rhombohedral aluminium fluoride, Se_F defect / DFT (r2SCAN) / net atomic charge of Se from Bader analysis, defect charge state +5 2.52 e / net atomic charge of Se from Bader analysis, defect charge state +4 1.93 e / net atomic charge of Se from Bader analysis, defect charge state +3 1.29 e / net atomic charge of Se from Bader analysis, defect charge state +1 -0.08 e / net atomic charge of Se from Bader analysis, defect charge state 0 -0.72 e / net atomic charge of Se from Bader analysis, defect charge state -1 -1.43 e
anatase (titanium dioxide), Se_O defect / DFT (r2SCAN) / net atomic charge of Se from Bader analysis, defect charge state +4 0.99 e